1. 4H-silicon carbide, nearest-neighbor As_Si–O_C pair, 4H polytype, charge +2, spin 1/2, on the hexagonal site of C and the quasi-cubic site of Si, about Cs symmetry, nucleus: C with 4 Si at 1.87 to 1.89 Å, 4.64 Å from the atom with the most spin: r2SCAN on HSE06 geometries spin density integrated over the atom's Voronoi cell 0.025 electrons
2. diamond cubic silicon in Fd-3m, nearest-neighbor C_Si–S_Si pair, charge +1, spin 1/2, about C3v symmetry, nucleus: Si with 4 Si at 2.35 to 2.36 Å, 4.01 Å from the atom with the most spin, mean of 3 alike: PBEsol on HSE06 geometries (remark: sensitive to the k-mesh) spin density integrated over the atom's Voronoi cell 0.005 electrons
3. alpha-quartz silicon dioxide, Pb_Si defect, charge +1, spin 1/2, about C1 symmetry, nucleus: Si with 4 O at 1.60 to 1.64 Å, 3.35 Å from the atom with the most spin: DD-PBE0 on HSE06 geometries (remark: HSE06, which gave the structure, may spread the hole too far) spin density integrated over the atom's Voronoi cell -0.001 electrons
4. hafnium dioxide in Pca21, Si_Hf defect, charge -1, spin 1/2, about C1 symmetry, nucleus: Hf with 7 O at 2.10 to 2.25 Å, 3.28 Å from the atom with the most spin: r2SCAN on HSE06 geometries (remark: the electron may be partly the host's own) spin density integrated over the atom's Voronoi cell 0.008 electrons
5. beta-silicon nitride in P63/m, P_N defect, charge +1, spin 1/2, on the N site with 3 Si at a mean 1.73 Å, about C3h symmetry, nucleus: Si with 4 N at 1.73 to 1.76 Å, 3.38 Å from the atom with the most spin, mean of 6 alike: DD-PBE0 on HSE06 geometries (remark: this charge is never the stable one) spin density integrated over the atom's Voronoi cell 0.000 electrons
6. disilicon dinitride oxide in Cmc21, nearest-neighbor F_O–Vac_N pair, charge -1, spin 1/2, about C1 symmetry, nucleus: Si with 1 O at 1.64 Å, 2 N at 1.74 to 1.76 Å and 1 Si at 2.52 Å, 3.6 Å from the atom with the most spin: PBEsol on HSE06 geometries spin density integrated over the atom's Voronoi cell 0.091 electrons